Calculated properties

r²SCAN run on scheelite-type CaMoO4 in I41/a, Zn substituting for Mo, 1 in 4 finished: unit cell dimension a = 5.260 Å, unit-cell edge length c = 11.52 Å, average nearest-neighbor distance at the 4-coordinate dopant site = 1.933 Å, relative change in volume per atom = 2.055 %
HSE run on CaAl4O7 in C2/c, C_O (site 1 of 4), on 1 of 28 sublattice sites finished: unit cell dimension a = 13.08 Å, b-axis lattice constant = 8.896 Å, unit-cell edge length c = 5.431 Å, average nearest-neighbor distance at the 2-coordinate dopant site = 1.935 Å, relative change in volume per atom = 1.411 %